Relaxed structures from a DFT study of SiH3N(CH3)2 adsorbed on Si-terminated CoSi2(111) precovered with 3.4 acac per nm²

They can include metastable forms and reference structures, such as a clean host or a free molecule. Learned potentials proposed many of the starting structures, and made any amorphous part.

A slab (C27Co48H44NO10Si97), relaxed in rev-vdW-DF2 with the first 72 atoms held:
227
Lattice="13.1029 0 0 -6.5515 11.3475 0 0 0 32.5" pbc="T T F"
Si 4.368 0 6
Si 10.919 0 6
Si 1.092 1.891 6
Si 7.643 1.891 6
Si -2.184 3.783 6
Si 4.368 3.783 6
Si 1.092 5.674 6
Si 7.643 5.674 6
Si -2.184 7.565 6
Si 4.368 7.565 6
Si -5.46 9.456 6
Si 1.092 9.456 6
Co 2.184 0 6.772
Co 8.735 0 6.772
Co -1.092 1.891 6.772
Co 5.46 1.891 6.772
Co 2.184 3.783 6.772
Co 8.735 3.783 6.772
Co -1.092 5.674 6.772
Co 5.459 5.674 6.772
Co -4.368 7.565 6.772
Co 2.184 7.565 6.772
Co -1.092 9.456 6.772
Co 5.459 9.456 6.772
Si 0 0 7.544
Si 6.551 0 7.544
Si 3.276 1.891 7.544
Si 9.827 1.891 7.544
Si 0 3.783 7.544
Si 6.551 3.783 7.544
Si -3.276 5.674 7.544
Si 3.276 5.674 7.544
Si 0 7.565 7.544
Si 6.551 7.565 7.544
Si -3.276 9.456 7.544
Si 3.276 9.456 7.544
Si 2.184 0 9.088
Si 8.735 0 9.088
Si -1.092 1.891 9.088
Si 5.46 1.891 9.088
Si 2.184 3.783 9.088
Si 8.735 3.783 9.088
Si -1.092 5.674 9.088
Si 5.459 5.674 9.088
Si -4.368 7.565 9.088
Si 2.184 7.565 9.088
Si -1.092 9.456 9.088
Si 5.459 9.456 9.088
Co 0 0 9.861
Co 6.551 0 9.861
Co 3.276 1.891 9.861
Co 9.827 1.891 9.861
Co 0 3.783 9.861
Co 6.551 3.783 9.861
Co -3.276 5.674 9.861
Co 3.276 5.674 9.861
Co 0 7.565 9.861
Co 6.551 7.565 9.861
Co -3.276 9.456 9.861
Co 3.276 9.456 9.861
Si 4.368 0 10.633
Si 10.919 0 10.633
Si 1.092 1.891 10.633
Si 7.643 1.891 10.633
Si -2.184 3.783 10.633
Si 4.368 3.783 10.633
Si 1.092 5.674 10.633
Si 7.643 5.674 10.633
Si -2.184 7.565 10.633
Si 4.368 7.565 10.633
Si -5.46 9.456 10.633
Si 1.092 9.456 10.633
Si 6.587 0.005 12.17
Si 3.209 1.88 12.163
Si 9.741 1.884 12.167
Si 0.026 3.777 12.161
Si 6.597 3.756 12.19
Si 3.225 5.667 12.163
Si 9.749 5.665 12.169
Si 6.592 7.55 12.178
Si 0.042 7.588 12.177
Si 3.203 9.449 12.16
Si -3.355 9.451 12.166
Si -6.533 11.326 12.163
Co 4.341 3.767 12.912
Co 10.875 3.779 12.854
Co -2.224 7.563 12.879
Co 4.344 7.557 12.87
Co -2.217 11.345 12.888
Co 4.315 11.334 12.877
Co 1.049 1.859 13.105
Co 1.073 5.691 13.075
Co 7.629 5.653 13.139
Co 7.647 1.854 13.203
Co 1.093 9.489 13.168
Co 7.616 9.451 13.158
Si 5.412 1.881 13.536
Si 11.928 1.881 13.462
Si -1.152 5.665 13.48
Si 5.409 5.668 13.531
Si -1.154 9.454 13.491
Si 5.385 9.459 13.497
Si 2.208 3.771 13.64
Si -4.309 7.553 13.727
Si 2.263 7.576 13.736
Si -4.307 11.341 13.729
Si 8.841 0.009 13.846
Si 8.814 3.769 13.796
Si -1.846 3.766 15.145
Si 11.188 0.014 15.196
Si 4.812 3.763 15.241
Si -1.793 7.523 15.178
Si 4.742 7.564 15.165
Si -1.828 11.319 15.186
Si 1.571 1.861 15.405
Si 8.137 5.634 15.439
Si 1.639 5.693 15.354
Si -4.96 9.439 15.431
Si 1.632 9.499 15.421
Si 8.162 1.873 15.489
Co -0.67 1.878 15.611
Co 5.933 1.832 15.727
Co -0.592 5.642 15.65
Co 5.917 5.697 15.73
Co -0.606 9.412 15.658
Co 5.916 9.496 15.657
Co 2.647 3.768 15.861
Co -3.892 7.524 15.994
Co -3.898 11.335 16.023
Co 9.206 3.764 16.106
Co 2.682 7.611 16.054
Co 9.218 0.052 16.433
Si 0.397 3.759 16.456
Si 0.409 7.528 16.464
Si 0.282 0.054 16.576
Si 6.89 7.628 16.585
Si 0.279 11.261 16.612
Si 3.822 1.936 16.723
Si 6.921 3.781 16.69
Si -2.615 5.602 16.704
Si 3.788 5.595 16.698
Si -2.653 9.403 16.669
Si 3.982 9.436 16.805
Si 10.537 2.009 16.918
H 2.71 10.454 17.6
H 8.833 6.856 17.776
H -4.413 10.577 17.789
H 4.583 7.377 18.009
O 0.126 3.378 18.122
O 0.07 0.199 18.327
O 6.143 3.734 18.255
O 3.642 2.208 18.44
O 6.822 7.903 18.354
Si 8.585 0.641 18.492
O 3.711 5.215 18.513
O -2.383 5.635 18.488
O -2.565 9.276 18.459
H 1.414 9.161 18.576
N 0.401 11.039 18.55
O 10.767 2.02 18.746
O 4.302 9.651 18.698
H 8.064 1.997 18.808
H -0.058 6.081 18.759
H 5.823 1.389 18.856
C 8.777 6.807 18.884
H -0.331 9.085 18.944
C -4.524 10.452 18.887
H 1.526 5.365 19.019
C 4.203 7.389 19.025
C 0.586 9.675 19.086
C -0.103 4.028 19.232
H -1.598 11.236 19.219
C 5.918 0.402 19.299
C 7.635 7.463 19.3
C -5.712 11.042 19.283
C 0.5 5.366 19.402
C -3.231 6.137 19.38
C 3.783 6.144 19.439
C -3.452 9.719 19.362
C 4.107 8.674 19.535
C 6.138 3.638 19.552
H 9.176 0.068 19.73
C 3.854 2.559 19.683
H 8.241 3.957 19.692
C 11.177 2.461 19.916
H 1.773 2.529 20.19
C 5.008 3.147 20.213
C -0.936 3.413 20.166
H 0.818 9.756 20.163
C 7.345 4.078 20.318
H 6.214 0.497 20.36
H 0.456 5.713 20.444
C 2.734 2.191 20.608
H 7.276 5.142 20.585
H 2.673 1.094 20.685
C 7.137 7.693 20.687
H 5.855 10.772 20.734
C -6.26 11.247 20.656
H 0.133 0.978 20.825
C 3.359 5.798 20.836
C -2.916 5.857 20.815
H 6.787 8.73 20.783
C -3.062 9.456 20.78
H 2.908 4.804 20.874
H 6.262 7.048 20.879
H -2.599 8.463 20.864
C 3.746 9.031 20.947
H 9.338 2.074 20.988
H 10.075 4.785 21.033
H -1.871 6.124 21.035
C 10.422 1.942 21.112
H 2.696 8.758 21.149
H 3.839 10.111 21.1
H -2.307 10.193 21.11
H 10.594 0.864 21.244
H 7.454 3.5 21.248
H -0.891 3.795 21.187
H 2.632 6.534 21.211
H 5.035 3.209 21.303
H -5.598 10.855 21.438
H 4.226 5.819 21.517
H -3.573 6.418 21.487
H 7.896 7.493 21.451
H -3.917 9.524 21.463
H 2.868 2.608 21.615
H 4.37 8.492 21.675
H 10.749 2.454 22.028

A slab (C27Co48H44NO10Si97), relaxed in rev-vdW-DF2 with the first 72 atoms held:
227
Lattice="13.1029 0 0 -6.5515 11.3475 0 0 0 32.5" pbc="T T F"
Si 4.368 0 6
Si 10.919 0 6
Si 1.092 1.891 6
Si 7.643 1.891 6
Si -2.184 3.783 6
Si 4.368 3.783 6
Si 1.092 5.674 6
Si 7.643 5.674 6
Si -2.184 7.565 6
Si 4.368 7.565 6
Si -5.46 9.456 6
Si 1.092 9.456 6
Co 2.184 0 6.772
Co 8.735 0 6.772
Co -1.092 1.891 6.772
Co 5.46 1.891 6.772
Co 2.184 3.783 6.772
Co 8.735 3.783 6.772
Co -1.092 5.674 6.772
Co 5.459 5.674 6.772
Co -4.368 7.565 6.772
Co 2.184 7.565 6.772
Co -1.092 9.456 6.772
Co 5.459 9.456 6.772
Si 0 0 7.544
Si 6.551 0 7.544
Si 3.276 1.891 7.544
Si 9.827 1.891 7.544
Si 0 3.783 7.544
Si 6.551 3.783 7.544
Si -3.276 5.674 7.544
Si 3.276 5.674 7.544
Si 0 7.565 7.544
Si 6.551 7.565 7.544
Si -3.276 9.456 7.544
Si 3.276 9.456 7.544
Si 2.184 0 9.088
Si 8.735 0 9.088
Si -1.092 1.891 9.088
Si 5.46 1.891 9.088
Si 2.184 3.783 9.088
Si 8.735 3.783 9.088
Si -1.092 5.674 9.088
Si 5.459 5.674 9.088
Si -4.368 7.565 9.088
Si 2.184 7.565 9.088
Si -1.092 9.456 9.088
Si 5.459 9.456 9.088
Co 0 0 9.861
Co 6.551 0 9.861
Co 3.276 1.891 9.861
Co 9.827 1.891 9.861
Co 0 3.783 9.861
Co 6.551 3.783 9.861
Co -3.276 5.674 9.861
Co 3.276 5.674 9.861
Co 0 7.565 9.861
Co 6.551 7.565 9.861
Co -3.276 9.456 9.861
Co 3.276 9.456 9.861
Si 4.368 0 10.633
Si 10.919 0 10.633
Si 1.092 1.891 10.633
Si 7.643 1.891 10.633
Si -2.184 3.783 10.633
Si 4.368 3.783 10.633
Si 1.092 5.674 10.633
Si 7.643 5.674 10.633
Si -2.184 7.565 10.633
Si 4.368 7.565 10.633
Si -5.46 9.456 10.633
Si 1.092 9.456 10.633
Si 3.275 1.879 12.121
Si 9.858 1.874 12.146
Si 6.565 3.763 12.132
Si 3.271 5.663 12.149
Si 6.531 7.539 12.142
Si -3.267 9.427 12.129
Si 0.026 11.34 12.129
Si 6.544 11.321 12.133
Si 0.014 3.773 12.151
Si -3.255 5.646 12.154
Si 0.034 7.536 12.161
Si 3.289 9.428 12.153
Co 1.111 9.442 12.945
Co 1.101 1.853 13.01
Co 7.687 1.866 13.008
Co 4.383 3.743 13
Co 7.649 5.639 12.998
Co -2.15 7.537 12.969
Co 7.644 9.402 12.994
Co -2.155 11.304 12.952
Co 4.39 11.315 13.044
Co -2.155 3.764 13.056
Co 1.115 5.659 13.071
Co 4.351 7.532 13.065
Si -4.353 11.308 13.449
Si 5.482 1.861 13.466
Si 2.194 3.759 13.539
Si 5.453 5.657 13.549
Si -4.345 7.546 13.506
Si -1.067 9.455 13.545
Si -1.084 1.88 13.572
Si 8.748 3.775 13.556
Si -1.077 5.677 13.604
Si 5.454 9.432 13.57
Si 2.193 11.329 13.556
Si 2.161 7.6 13.665
Si 3.99 0.605 15.183
Si 7.246 2.536 15.235
Si 7.257 6.347 15.219
Si -2.516 8.211 15.206
Si 0.776 10.035 15.238
Si 7.248 10.093 15.247
Si 10.542 0.661 15.288
Si 0.697 2.538 15.267
Si 4.003 4.437 15.26
Si 10.527 4.436 15.293
Si 0.737 6.292 15.327
Si 3.989 8.206 15.341
Co 1.782 0.652 15.5
Co 5.044 2.527 15.527
Co -4.715 8.246 15.622
Co 8.341 0.665 15.692
Co -1.481 2.576 15.726
Co 1.83 4.399 15.674
Co 8.314 4.465 15.693
Co 5.081 6.327 15.71
Co -1.431 10.118 15.725
Co 5.061 10.126 15.706
Co -1.471 6.328 15.787
Co 1.827 8.165 15.921
Si 2.914 2.482 16.48
Si 6.138 4.401 16.523
Si 9.427 6.348 16.47
Si -3.65 10.145 16.5
Si -0.307 0.633 16.557
Si 6.157 0.7 16.582
Si 9.377 2.583 16.581
Si -0.342 4.438 16.618
Si -0.368 8.219 16.579
Si 6.244 8.193 16.563
Si 2.9 6.238 16.704
Si 2.835 10.153 16.659
H 10.748 0.982 17.877
H 4.261 8.572 17.927
O 3.037 1.77 18.048
O 5.937 3.815 18.148
O -3.86 10.387 18.191
O 0.004 0.586 18.344
O 6.078 0.989 18.286
O 0.166 4.633 18.319
O 6.595 8.137 18.32
O 9.186 2.779 18.374
O 2.988 5.986 18.445
O 2.622 10.255 18.471
H -1.929 6.456 18.655
C 11.008 1.433 18.833
C 4.535 9.023 18.882
C 12.307 1.147 19.23
H 7.888 5.384 19.22
C -0.046 5.617 19.18
C 5.845 8.736 19.234
C 3.105 1.72 19.341
C 10.069 2.364 19.26
C 6.502 3.784 19.329
C 3.537 9.876 19.345
C -3.344 10.565 19.381
C 6.408 1.274 19.515
C -1.462 5.935 19.516
H -1.919 9.001 19.515
H -2.039 5.011 19.649
C 2.398 6.22 19.596
H 6.269 5.869 19.724
H 2.12 3.547 19.793
H 3.882 3.647 19.753
C 7.025 5.078 19.849
C 1.016 6.241 19.843
H -3.571 8.499 19.893
H 0.649 10.678 19.862
C 3.265 0.475 19.984
C 6.601 2.572 20.015
C -2.846 9.315 20.035
C 3.042 3.01 20.076
H 7.233 9.952 20.3
C 6.608 0.085 20.402
H -1.544 6.571 20.407
H 4.161 7.125 20.434
C -0.165 1.504 20.538
C 6.584 9.077 20.485
H 0.787 0.968 20.645
H 0.06 2.587 20.56
C 9.957 2.956 20.631
H 9.396 3.896 20.598
H -0.919 10.979 20.631
H 9.459 0.016 20.743
C 3.346 6.451 20.737
H 7.246 8.238 20.75
C 3.332 10.353 20.744
H 0.731 6.763 20.762
H 7.338 5.016 20.901
H 3.506 0.51 21.048
H 3.809 5.495 21.038
H 6.94 2.631 21.051
H 10.945 3.135 21.075
H -2.626 9.45 21.104
H 3.08 2.861 21.163
H 7.097 0.351 21.349
H 9.418 2.264 21.302
H 5.922 9.29 21.332
H 2.615 9.686 21.259
H 4.264 10.348 21.32
H 12.278 1.276 21.388
H 2.826 6.862 21.614
H 1.19 3.038 22.975
H 1.673 0.631 23.133
H 5.021 3.796 23.082
H 5.489 1.385 23.318
H 2.463 4.211 23.381
N 3.028 2.188 23.565
H 3.276 0.1 23.698
C 2.029 3.242 23.665
C 2.495 0.862 23.834
Si 4.699 2.543 23.827
H 1.609 3.337 24.687
H 2.095 0.764 24.864
H 5.083 2.76 25.265

A slab (C27Co48H44NO10Si97), relaxed in rev-vdW-DF2 with the first 72 atoms held:
227
Lattice="13.1029 0 0 -6.5515 11.3475 0 0 0 32.5" pbc="T T F"
Si 4.368 0 6
Si 10.919 0 6
Si 1.092 1.891 6
Si 7.643 1.891 6
Si -2.184 3.783 6
Si 4.368 3.783 6
Si 1.092 5.674 6
Si 7.643 5.674 6
Si -2.184 7.565 6
Si 4.368 7.565 6
Si -5.46 9.456 6
Si 1.092 9.456 6
Co 2.184 0 6.772
Co 8.735 0 6.772
Co -1.092 1.891 6.772
Co 5.46 1.891 6.772
Co 2.184 3.783 6.772
Co 8.735 3.783 6.772
Co -1.092 5.674 6.772
Co 5.459 5.674 6.772
Co -4.368 7.565 6.772
Co 2.184 7.565 6.772
Co -1.092 9.456 6.772
Co 5.459 9.456 6.772
Si 0 0 7.544
Si 6.551 0 7.544
Si 3.276 1.891 7.544
Si 9.827 1.891 7.544
Si 0 3.783 7.544
Si 6.551 3.783 7.544
Si -3.276 5.674 7.544
Si 3.276 5.674 7.544
Si 0 7.565 7.544
Si 6.551 7.565 7.544
Si -3.276 9.456 7.544
Si 3.276 9.456 7.544
Si 2.184 0 9.088
Si 8.735 0 9.088
Si -1.092 1.891 9.088
Si 5.46 1.891 9.088
Si 2.184 3.783 9.088
Si 8.735 3.783 9.088
Si -1.092 5.674 9.088
Si 5.459 5.674 9.088
Si -4.368 7.565 9.088
Si 2.184 7.565 9.088
Si -1.092 9.456 9.088
Si 5.459 9.456 9.088
Co 0 0 9.861
Co 6.551 0 9.861
Co 3.276 1.891 9.861
Co 9.827 1.891 9.861
Co 0 3.783 9.861
Co 6.551 3.783 9.861
Co -3.276 5.674 9.861
Co 3.276 5.674 9.861
Co 0 7.565 9.861
Co 6.551 7.565 9.861
Co -3.276 9.456 9.861
Co 3.276 9.456 9.861
Si 4.368 0 10.633
Si 10.919 0 10.633
Si 1.092 1.891 10.633
Si 7.643 1.891 10.633
Si -2.184 3.783 10.633
Si 4.368 3.783 10.633
Si 1.092 5.674 10.633
Si 7.643 5.674 10.633
Si -2.184 7.565 10.633
Si 4.368 7.565 10.633
Si -5.46 9.456 10.633
Si 1.092 9.456 10.633
Si 3.242 1.891 12.134
Si 0.001 3.801 12.135
Si 3.248 5.673 12.148
Si 6.559 7.527 12.149
Si -3.32 9.45 12.138
Si 3.222 9.459 12.149
Si 6.538 11.34 12.127
Si 6.569 0.013 12.164
Si 9.763 1.895 12.164
Si 6.578 3.741 12.177
Si 9.777 5.66 12.161
Si 0.015 7.607 12.168
Co 10.879 0.001 12.877
Co 10.898 3.781 12.898
Co 4.339 7.559 12.931
Co 4.321 0.004 12.981
Co 1.029 1.889 12.998
Co 4.333 3.766 12.994
Co 1.066 5.714 13.026
Co -2.233 7.573 12.975
Co 7.586 9.441 13.023
Co 7.625 5.618 13.095
Co 7.664 1.852 13.207
Co 1.101 9.518 13.153
Si 2.15 0 13.514
Si 11.956 1.878 13.504
Si 2.157 3.785 13.524
Si -1.13 5.669 13.507
Si 5.433 5.67 13.541
Si -1.123 9.459 13.531
Si 5.4 9.478 13.487
Si 5.444 1.887 13.551
Si 8.714 7.549 13.586
Si 2.222 7.594 13.65
Si 8.874 0.019 13.806
Si 8.82 3.762 13.754
Si 11.334 0.015 15.182
Si -1.641 3.746 15.187
Si -1.556 7.535 15.242
Si 4.978 7.577 15.194
Si -1.534 11.329 15.221
Si 1.732 1.885 15.252
Si 5.041 3.774 15.263
Si 1.791 5.693 15.276
Si -4.787 9.469 15.252
Si 8.317 5.647 15.389
Si 1.78 9.514 15.39
Si 8.338 1.877 15.477
Co 2.889 0.029 15.628
Co -0.47 1.829 15.648
Co -0.414 5.627 15.647
Co 6.112 9.52 15.606
Co 6.133 1.853 15.708
Co 2.853 3.772 15.656
Co 6.117 5.708 15.709
Co -3.701 7.565 15.743
Co -0.435 9.425 15.688
Co 2.864 7.619 15.903
Co 9.379 3.765 16.042
Co 9.377 0.053 16.436
Si 0.626 3.742 16.439
Si 0.618 7.524 16.442
Si 0.644 -0.001 16.513
Si 7.136 7.667 16.54
Si 3.95 1.926 16.62
Si 3.932 5.587 16.614
Si -2.637 9.488 16.594
Si 0.474 11.285 16.634
Si 7.124 3.802 16.69
Si -2.5 5.633 16.664
Si 4.146 9.448 16.738
Si 10.711 1.996 16.91
H 2.794 10.398 17.549
H 8.97 6.87 17.776
H 4.732 7.352 17.926
O 0.387 3.429 18.133
O -5.29 11.103 18.106
O 6.281 3.728 18.23
O 3.757 2.13 18.348
O 6.992 7.949 18.319
O -2.686 9.504 18.339
O 3.782 5.216 18.408
Si 8.782 0.646 18.499
O -2.312 5.582 18.466
H 1.612 9.192 18.583
O 4.46 9.626 18.594
N 0.584 11.06 18.565
O 10.97 2.059 18.734
H -0.035 6.173 18.683
H 8.268 2.002 18.835
H -0.146 9.088 18.815
H 5.99 1.4 18.86
H 1.601 5.59 18.94
C 8.857 6.742 18.865
C 4.353 7.369 18.943
C 0.747 9.681 19.056
C 0.066 4.133 19.193
H -1.423 11.247 19.223
C 6.091 0.416 19.308
C 0.581 5.512 19.33
C 3.889 6.136 19.348
C 7.722 7.409 19.28
C -3.17 6.046 19.366
C -5.346 10.857 19.38
C 6.217 3.622 19.522
C 4.279 8.654 19.451
C 3.917 2.549 19.577
C -3.15 9.557 19.566
H 5.671 11.16 19.619
H 9.393 0.063 19.726
H 8.299 4.024 19.718
C 11.346 2.561 19.896
H 1.829 2.595 20.022
C -4.314 10.172 20.03
C 0.056 0.063 20.138
C 5.051 3.15 20.134
C -0.791 3.541 20.121
H 0.119 1.165 20.151
H -1.709 8.081 20.156
H 0.902 9.71 20.15
H 6.378 0.517 20.371
C 7.405 3.998 20.352
H 0.517 5.875 20.366
C 2.763 2.238 20.477
H 2.666 1.145 20.583
C -2.235 8.941 20.591
C 3.44 5.797 20.737
C 7.162 7.567 20.654
H 2.91 4.842 20.757
H 7.277 4.991 20.808
C -2.89 5.745 20.805
H 6.325 6.863 20.8
H 6.752 8.58 20.765
C 3.959 9.037 20.864
H -1.47 9.668 20.91
H 9.513 2.142 20.966
H 10.039 4.682 21.025
H 2.867 9.021 21.026
C 10.601 2.042 21.097
H -0.777 3.961 21.127
H -1.843 5.962 21.056
H 2.776 6.582 21.128
H -4.453 10.078 21.11
H 4.299 10.059 21.065
H 10.797 0.968 21.244
H 5.035 3.232 21.223
H 7.55 3.277 21.172
H 6.585 11.051 21.177
H 4.305 5.73 21.419
H 7.913 7.394 21.434
H 2.881 2.682 21.475
H -3.538 6.34 21.457
H -2.785 8.626 21.487
H 4.414 8.345 21.586
H 10.91 2.574 22.007

A slab (C27Co48H44NO10Si97), relaxed in rev-vdW-DF2 with the first 72 atoms held:
227
Lattice="13.1029 0 0 -6.5515 11.3475 0 0 0 32.5" pbc="T T F"
Si 4.368 0 6
Si 10.919 0 6
Si 1.092 1.891 6
Si 7.643 1.891 6
Si -2.184 3.783 6
Si 4.368 3.783 6
Si 1.092 5.674 6
Si 7.643 5.674 6
Si -2.184 7.565 6
Si 4.368 7.565 6
Si -5.46 9.456 6
Si 1.092 9.456 6
Co 2.184 0 6.772
Co 8.735 0 6.772
Co -1.092 1.891 6.772
Co 5.46 1.891 6.772
Co 2.184 3.783 6.772
Co 8.735 3.783 6.772
Co -1.092 5.674 6.772
Co 5.459 5.674 6.772
Co -4.368 7.565 6.772
Co 2.184 7.565 6.772
Co -1.092 9.456 6.772
Co 5.459 9.456 6.772
Si 0 0 7.544
Si 6.551 0 7.544
Si 3.276 1.891 7.544
Si 9.827 1.891 7.544
Si 0 3.783 7.544
Si 6.551 3.783 7.544
Si -3.276 5.674 7.544
Si 3.276 5.674 7.544
Si 0 7.565 7.544
Si 6.551 7.565 7.544
Si -3.276 9.456 7.544
Si 3.276 9.456 7.544
Si 2.184 0 9.088
Si 8.735 0 9.088
Si -1.092 1.891 9.088
Si 5.46 1.891 9.088
Si 2.184 3.783 9.088
Si 8.735 3.783 9.088
Si -1.092 5.674 9.088
Si 5.459 5.674 9.088
Si -4.368 7.565 9.088
Si 2.184 7.565 9.088
Si -1.092 9.456 9.088
Si 5.459 9.456 9.088
Co 0 0 9.861
Co 6.551 0 9.861
Co 3.276 1.891 9.861
Co 9.827 1.891 9.861
Co 0 3.783 9.861
Co 6.551 3.783 9.861
Co -3.276 5.674 9.861
Co 3.276 5.674 9.861
Co 0 7.565 9.861
Co 6.551 7.565 9.861
Co -3.276 9.456 9.861
Co 3.276 9.456 9.861
Si 4.368 0 10.633
Si 10.919 0 10.633
Si 1.092 1.891 10.633
Si 7.643 1.891 10.633
Si -2.184 3.783 10.633
Si 4.368 3.783 10.633
Si 1.092 5.674 10.633
Si 7.643 5.674 10.633
Si -2.184 7.565 10.633
Si 4.368 7.565 10.633
Si -5.46 9.456 10.633
Si 1.092 9.456 10.633
Si 3.275 1.878 12.12
Si 9.857 1.875 12.147
Si 6.565 3.762 12.132
Si 3.27 5.663 12.149
Si 6.53 7.539 12.142
Si -3.267 9.428 12.128
Si 0.026 11.341 12.129
Si 6.544 11.321 12.133
Si 0.014 3.775 12.152
Si -3.255 5.645 12.154
Si 0.035 7.535 12.162
Si 3.29 9.428 12.153
Co 1.112 9.443 12.943
Co 1.101 1.853 13.01
Co 7.686 1.866 13.011
Co 4.382 3.742 13
Co 7.649 5.638 12.997
Co -2.15 7.536 12.962
Co 7.645 9.402 12.994
Co -2.154 11.302 12.952
Co 4.391 11.316 13.044
Co -2.155 3.765 13.058
Co 1.115 5.66 13.075
Co 4.351 7.532 13.066
Si -4.352 11.309 13.447
Si 5.48 1.861 13.469
Si 2.194 3.759 13.539
Si 5.453 5.656 13.547
Si -4.345 7.545 13.504
Si -1.066 9.453 13.542
Si -1.084 1.881 13.573
Si 8.748 3.775 13.558
Si -1.078 5.679 13.61
Si 5.455 9.433 13.569
Si 2.193 11.329 13.556
Si 2.161 7.602 13.668
Si 3.99 0.606 15.186
Si 7.241 2.535 15.237
Si 7.259 6.348 15.217
Si -2.512 8.202 15.2
Si 0.777 10.032 15.237
Si 7.251 10.098 15.244
Si 10.542 0.662 15.289
Si 0.698 2.544 15.269
Si 4 4.436 15.262
Si 10.526 4.436 15.296
Si 0.736 6.293 15.331
Si 3.99 8.208 15.343
Co 1.784 0.661 15.497
Co 5.037 2.526 15.532
Co -4.712 8.247 15.62
Co 8.34 0.665 15.691
Co -1.479 2.577 15.726
Co 1.831 4.402 15.671
Co 8.312 4.464 15.693
Co 5.083 6.328 15.704
Co -1.432 10.113 15.72
Co 5.064 10.128 15.704
Co -1.47 6.324 15.798
Co 1.83 8.164 15.926
Si 2.909 2.477 16.511
Si 6.134 4.402 16.521
Si 9.427 6.348 16.475
Si -3.65 10.141 16.483
Si -0.303 0.636 16.557
Si 6.156 0.694 16.575
Si 9.377 2.582 16.579
Si -0.337 4.438 16.627
Si -0.368 8.218 16.582
Si 6.247 8.194 16.558
Si 2.905 6.237 16.701
Si 2.837 10.155 16.661
H 10.755 0.989 17.873
H 4.276 8.585 17.925
O 2.992 1.892 18.128
O 5.921 3.824 18.149
O -3.877 10.494 18.153
O 0.004 0.588 18.343
O 6.046 0.999 18.273
O 0.182 4.638 18.325
O 6.604 8.139 18.312
O 9.192 2.781 18.37
O 3.01 5.976 18.44
O 2.632 10.258 18.471
H -1.938 6.383 18.652
C 11.011 1.435 18.833
C 4.551 9.034 18.88
H 7.931 5.359 19.135
C 12.309 1.145 19.232
C -0.023 5.626 19.182
C 5.861 8.746 19.229
C 10.071 2.365 19.259
C 6.528 3.784 19.311
H -1.886 9.034 19.325
C 3.548 9.881 19.346
C -3.323 10.59 19.334
C 3.12 1.747 19.411
C 6.418 1.275 19.493
C -1.435 5.934 19.534
C 2.422 6.23 19.588
H -1.983 5.007 19.749
H 6.344 5.875 19.706
H -3.521 8.498 19.737
C 7.091 5.071 19.803
C 1.042 6.257 19.834
H 0.666 10.677 19.805
H 3.969 3.62 19.942
C -2.795 9.312 19.898
C 3.294 0.473 19.99
C 6.636 2.57 19.992
H 2.201 3.579 19.989
C 3.106 2.994 20.226
H 7.276 9.95 20.269
C 6.643 0.082 20.366
H -1.512 6.627 20.383
H 4.204 7.119 20.401
C -0.165 1.491 20.543
C 6.61 9.092 20.471
H 0.787 0.956 20.647
H 0.056 2.573 20.577
C 9.946 2.949 20.63
H 9.458 3.93 20.587
H -0.877 10.973 20.623
C 3.371 6.479 20.724
H 0.758 6.789 20.748
H 7.257 8.244 20.747
C 3.334 10.348 20.747
H 9.504 0.029 20.754
H 7.452 5.011 20.839
H 3.563 0.46 21.049
H 7.022 2.611 21.012
H -2.535 9.388 20.964
H 10.922 3.044 21.123
H 3.806 5.524 21.066
H 2.577 9.707 21.236
H 7.163 0.348 21.295
H 9.32 2.296 21.262
H 3.142 2.787 21.305
H 5.958 9.334 21.317
H 4.252 10.295 21.343
H 12.279 1.252 21.391
H 2.858 6.936 21.583
H 5.282 2.24 22.758
H 6.875 4.075 22.957
H 5.696 0.638 23.416
C 5.812 1.72 23.575
N 7.224 2.087 23.563
H 8.499 3.767 23.626
C 7.432 3.519 23.731
H 1.53 10.975 23.666
H 9.744 1.441 23.756
Si 8.396 0.983 24.204
H 5.312 1.987 24.529
H 7.086 3.889 24.718
H 8.419 0.892 25.704
